First-principles data

r2SCAN meta-GGA run on Ti₄N₃ [#65], point defect Sn_Ti (5-fold site), 1-in-16 replacement finished: lattice constant a = 6.044 Å, b = 8.392 Å, lattice parameter c = 3.026 Å, average of the 5 shortest interatomic distances from the doping site = 2.301 Å, change in average atomic volume = 2.226 %
DFT-LDA run on CuInS2 [Pna21], (010) surface, 11.6 Å film finished: ionization potential = 5.31 eV; vs expt.: CuInS2 (I-42d): ionisation energy 5.05 eV
GGA-PBEsol run on Ag₅F₃Br₂(100) [#12], 20.6 Å thick finished: surface energy γ = 0.31 J/m2
HSE06+D3(BJ) run on NbTi₂SnS₈ [#5] finished: density of states within about 0.4 eV of the Fermi energy = 0.243 states/eV per atom
optPBE-vdW run on NiSn₃(0001) [#176], 7.9 Å thick (remark: doubtful) finished: density of states within about 0.2 eV of the Fermi energy = 0.573 states/eV per atom
r2SCAN meta-GGA run on Nb₃W₂Mo [#123] finished: calculated electronic band gap = 0.00 eV
r2SCAN+SOC run on Zr2MoAu [P4/mmm], (110) surface, 7.2 Å film finished: electron work function = 4.15 eV
GGA-PBEsol run on SrZnSn₂ [#11] finished: calculated electronic band gap = 0.00 eV
DFT-LDA run on Zr₄GeSi(101) [#124], 8.3 Å thick finished: electron work function = 3.69 eV
HISS run on pentaniobium trisilicide (Nb₅Si₃) [#193], point defect Gd_Nb (8-fold site), 1-in-20 replacement finished: density of states within about 0.4 eV of the Fermi energy = 0.488 states/eV per atom, spin polarisation in the vicinity of the Fermi level = 2.06 %, total spin magnetic moment of the cell = 4.553 μ_B, largest local spin magnetic moment μ_spin = 7.045 μ_B
HSE06 hybrid DFT run on strontium orthostannate (Sr₂SnO₄) [#64], point defect S_O (4-fold site), 1-in-16 replacement finished: lattice constant a = 5.954 Å, b = 12.29 Å, lattice parameter c = 5.995 Å, average of the 2 shortest interatomic distances from the doping site = 2.459 Å, change in average atomic volume = 5.805 %
r2SCAN meta-GGA run on anatase TiO2 [I41/amd], Au substituting for Ti, 1 in 10 finished: substitutional energy = 11.87 eV
vdW-DF-cx run on rutile-type chromium dioxide finished: total magnetic moment per atom = 0.67 μ_B/atom; vs expt.: saturation moment per atom 0.667 μB (tetragonal, low temperature)
AM05 run on Hf₃Cu₆Ga₅ [#12], point defect Vac_Hf[0] (17-fold site), simulation box of 28 atoms finished: density of states within about 0.4 eV of the Fermi energy = 0.458 states/eV per atom
r2SCAN meta-GGA run on β-SrHN(010), 5.8 Å thick finished: surface energy γ = 0.93 J/m2
DFT-LDA run on sodium hexafluorostannate (Na₂SnF₆) [#162], point defect Vac_F[0], simulation box of 27 atoms finished: total spin magnetic moment of the cell = 1 μ_B, largest local spin magnetic moment μ_spin = 0.754 μ_B